Calculated properties

We ran harmonic transition-state theory on RPBE//rev-vdW-DF2 on the splitting of surface-bound NO into adsorbed nitrogen and oxygen atoms on Mo(111) and found that its log10(kf/s⁻¹) at 200 °C is 12.1, its log10(kf/s⁻¹) at 300 °C is 12.3, its log10(kf/s⁻¹) at 400 °C is 12.4 and its log10 of the reverse rate constant in s⁻¹ at 300 °C, per site at unit coverages is -9.5.

When H loss from cyclo[CH(O)CH2CH2CHCHCH2CH2CH]* to the surface, giving cyclo[CCH2CH2CH(O)CHCH2CH2CH]* + H*, on Ru(0001) is calculated with harmonic transition-state theory on optB88-vdW//rev-vdW-DF2 (remark: the same calculation in rev-vdW-DF2 missed its lab check on barriers), the log10(kf/s⁻¹) at 200 °C is 12.1, the log10(kf/s⁻¹) at 300 °C is 12.3, the log10(kf/s⁻¹) at 400 °C is 12.5 and the log10 of the reverse rate constant in s⁻¹ at 300 °C, per site at unit coverages is 7.8.

We ran harmonic transition-state theory on optB88-vdW//rev-vdW-DF2 on the reaction Mo((CH3)3CN)(N(CH3)2)2* → Mo((CH3)3CN)(N(CH3)2)* + N(CH3)2* on Si-terminated hexagonal MoSi2(10-11) (remark: the same calculation in rev-vdW-DF2 missed its lab check on barriers; only an estimate, as no saddle converged) and found that its log10(kf/s⁻¹) at 200 °C is 9.4, its log10(kf/s⁻¹) at 300 °C is 10.1, its log10(kf/s⁻¹) at 400 °C is 10.5 and its log10 of the reverse rate constant in s⁻¹ at 300 °C, per site at unit coverages is 4.9.

We ran harmonic transition-state theory on optB88-vdW//rev-vdW-DF2 on the reaction CH3C(CH2)NC(CH3)NC(CH3)CH3(a) → CH3C(CH2)NC(CH3)NC(CH2)CH3(a) + H(a) on δ-Ni2Si(100), Ni termination, b < a < c axis convention (remark: the same calculation in rev-vdW-DF2 missed its lab check on barriers) and found that its log10(kf/s⁻¹) at 200 °C is 8.5, its log10(kf/s⁻¹) at 300 °C is 9.3, its log10(kf/s⁻¹) at 400 °C is 9.9, its log10 of the reverse rate constant in s⁻¹ at 300 °C, per site at unit coverages is 6.8 and its common logarithm of the reaction probability per molecule striking the surface from the gas at 300 °C is 0.0.

When the surface step SiCl* + H* → HCl* + Si* over Si-terminated WSi2(112) (tetragonal phase) is calculated with harmonic transition-state theory on r2SCAN+rVV10//rev-vdW-DF2 (remark: the same calculation in rev-vdW-DF2 missed its lab check on barriers), the common logarithm of the rate constant of the forward reaction in s⁻¹ per site, at 200 °C and unit coverages is -5.5, the common logarithm of the rate constant of the forward reaction in s⁻¹ per site, at 300 °C and unit coverages is -2.1, the common logarithm of the rate constant of the forward reaction in s⁻¹ per site, at 400 °C and unit coverages is 0.2 and the log10 of the reverse rate constant in s⁻¹ at 300 °C, per site at unit coverages is 9.3.

We ran harmonic transition-state theory on rev-vdW-DF2 on decomposition of adsorbed CCHCHCHCCHC to adsorbed CCHCHCHC and adsorbed CHC on the Ni(111) surface (remark: this method missed its lab check on barriers) and found that its log10(kf/s⁻¹) at 200 °C is 4.8, its log10(kf/s⁻¹) at 300 °C is 6.4, its log10(kf/s⁻¹) at 400 °C is 7.5 and its log10 of the reverse rate constant in s⁻¹ at 300 °C, per site at unit coverages is 2.9.

We ran harmonic transition-state theory on RPBE//rev-vdW-DF2 on *RhCl(PF3)2 + *AlCl3 → *Rh(PF3)2 + *AlCl4 on the mixed Al/Rh-terminated RhAl(110) surface (remark: only an estimate, as no saddle converged; further bonds break past the saddle) and found that its common logarithm of the rate constant of the forward reaction in s⁻¹ per site, at 200 °C and unit coverages is 0.4, its common logarithm of the rate constant of the forward reaction in s⁻¹ per site, at 300 °C and unit coverages is 2.4, its common logarithm of the rate constant of the forward reaction in s⁻¹ per site, at 400 °C and unit coverages is 3.9 and its log10 of the reverse rate constant in s⁻¹ at 300 °C, per site at unit coverages is -2.0.

We ran harmonic transition-state theory on rev-vdW-DF2 on the loss of one O atom from adsorbed CF3C(O)O to the Rh(211) surface, leaving CF3CO* and O* (remark: this method missed its lab check on barriers) and found that its log10(kf/s⁻¹) at 200 °C is -0.5, its log10(kf/s⁻¹) at 300 °C is 1.7, its log10(kf/s⁻¹) at 400 °C is 3.3 and its log10 of the reverse rate constant in s⁻¹ at 300 °C, per site at unit coverages is 3.4.